Calculated properties

| Compound | Space group | Case | Functional | Remark | Result |
|---|---|---|---|---|---|
| Ti(CH3NCH2) adsorbed on the N/Ti-terminated TiN(100) surface | - | - | RPBE//rev-vdW-DF2 | the same calculation in rev-vdW-DF2 missed its lab check | ΔE_form (ref. Ti(s), CH4(g), NH3(g), H2(g)) 3.85 eV |
| polar orthorhombic HfO2 whose cation sites are 6.25% Y and 6.25% Sc, with 3.12% of the O sites vacant to compensate | - | cell and ions relaxed to zero stress, single Hf28Y2Sc2O62 SQS cell | DFT-LDA | not checked against measurements | unit-cell parameter a 5.181 Å; lattice constant b 4.991 Å; c 5.038 Å |
| gas-phase reaction Ru(dmap)3 + H2O → Ru(OH)(dmap)2 + Hdmap | - | dmap: 1-dimethylamino-2-propoxo | PBE0-D3(BJ) | not checked against measurements | reaction enthalpy at 298 K 23.8 kJ/mol; entropy change of the reaction at 298 K and 1 bar 82 J/(mol K) |
| zircon-type HfSiO4 | - | interstitial H, global-minimum configuration found for each charge state | DD-r2SCAN | not checked against measurements | lowest of the three principal elastic dipole components, charge -1, Fermi level pinned to the VBM (positive = lattice dilation) -3.0 eV; second-largest principal value of the elastic dipole tensor P_ij at q = -1 with the Fermi level at the valence band edge (positive sign for expansion) 4.5 eV; maximum eigenvalue of the elastic dipole tensor P_ij for q = -1 and E_F = E_VBM (positive = expansive) 14.0 eV |
| aqueous cleavage of the Hf-O bond of Hf(OH)3-OZr(OH)3 (a cluster model of doped or mixed HfO2) by HF | - | 3 additional explicit waters, etchant concentration 1 mol/L, via initial coordination of the entering group to the metal | ωB97M-V/SMD//B3LYP-D4 | this method missed its lab check; the metal has fewer neighbors than in many solids, so may react far more easily than its film; the metal may hold too few waters; ωB97M-V's barriers on metals are below measured ones; forms with a further bridge, which can be much lower, were left out | gas-phase electronic contribution to the activation free energy at 25 °C 64.3 kJ/mol; continuum solvation correction ΔΔG_solv to the free-energy barrier at 25 °C 9.5 kJ/mol; contribution of the zero-point energy change to the free energy of activation at 25 °C 1.2 kJ/mol; thermal enthalpy part of the Gibbs energy barrier at 25 °C -4.7 kJ/mol; −TΔS‡ at 25 °C 8.2 kJ/mol |
| isolated neutral As–As atom pair | - | lowest-energy state found, ratio of the interatomic potential to the unscreened nuclear repulsion | scalar-relativistic r2SCAN | not checked against measurements | Coulomb screening factor for atoms 1.2 Å apart 0.00353; Coulomb screening factor for atoms 1.3 Å apart 0.00235; Coulomb screening factor for atoms 1.4 Å apart 0.00148; Coulomb screening factor for atoms 1.5 Å apart 0.000821; Coulomb screening factor for atoms 1.6 Å apart 0.000342; Coulomb screening factor for atoms 1.8 Å apart -0.000234 |
| bare anatase-phase TiO2 (101) substrate | - | F atom (in C5HF6O2; bonded to C; one of 6 alike) of reacted hexafluoroacetylacetone (enol) (split into C5HF6O2 (on Ti) and H (on O)), adsorbed at a surface density of 0.86 × 10¹⁴ per cm² | HSE06 ΔSCF on r2SCAN+rVV10 geometries | its lab check passed, but had no case like this; other products may be lower | F 1s binding energy (referenced to the vacuum level of the adsorbate-free surface, calibrated to one measured line) 693.48 eV |
| Pt | Fm-3m | Mn on Pt's site at the intrinsic stacking fault on (111) | RPBE on r2SCAN geometries | not checked against measurements | ΔE_seg (site adjacent to the fault plane, nearest position, negative = segregation favored) 0.003 eV; minimum segregation energy among sites near the fault, negative if attractive -0.042 eV |
| amorphous In-Zn oxide (In:Zn = 1:2) | - | O atom (neighbours Zn at 1.97 Å (which has 4 O), Zn at 2.00 Å (4 O), Zn at 2.02 Å (5 O), In at 2.09 Å (4 O); 3.1 Å from the defect) at an O vacancy (charge +1; the missing O was bonded to 2 In and 2 Zn; nearest metals In at 2.0 Å, Zn at 2.1 Å, In at 2.2 Å, Zn at 2.9 Å and Zn at 3.5 Å) | LAK on r2SCAN geometries | not checked against measurements; a learned potential made the glass; it may ionize in a larger cell; this form is never the stable one in HSE06 | isotropic ¹⁷O hyperfine constant a_iso -42.2 MHz; smallest-magnitude ¹⁷O A-tensor principal component -35.2 MHz; intermediate-magnitude principal value of the ¹⁷O hyperfine tensor -35.4 MHz; oxygen-17 principal hyperfine parameter A of largest magnitude -56.0 MHz |
| 4H-SiC | P63mc | Mg on Si's site next to interstitial C, 4H polytype, charge 0, C1 symmetry, local vibrational mode: the 2nd highest of 2, an asymmetric Si-C-Si stretch, in a phonon gap | RPBE at r2SCAN's lattice | its lab check passed, but had no case like this; the structure may be metastable in r2SCAN | harmonic frequency 701 cm-1 |
| Rh | Fm-3m, cubic | S–vacancy complex, equilibrated vacancies, P_H2S = P_H2 = 1 bar, provided no compound phase forms | r2SCAN meta-GGA | not checked against measurements | common logarithm of the equilibrium S-to-host atom ratio in solid solution at 100 °C -16.7; common logarithm of the equilibrium S-to-host atom ratio in solid solution at 400 °C -9.8; common logarithm of the equilibrium S-to-host atom ratio in solid solution at 800 °C -6.4 |
| a-GaZnO (Ga:Zn = 2:1) | - | O atom (neighbours Ga at 1.88 Å (which has 4 O), Ga at 1.91 Å (3 O), Ga at 1.94 Å (5 O); 2.55 Å from the defect) at an O vacancy (charge +1; the missing O was bonded to 2 Ga and 1 Zn; nearest metals Ga at 1.5 Å, Zn at 2.3 Å, Ga at 2.4 Å, Ga at 3.0 Å and Ga at 3.1 Å) | LAK on r2SCAN geometries | a learned potential made the glass; this form is never the stable one in HSE06 | s-orbital spin population in the atom's PAW sphere 0.010 electrons; l = 1 projected spin population in the atom's PAW augmentation sphere 0.066 electrons |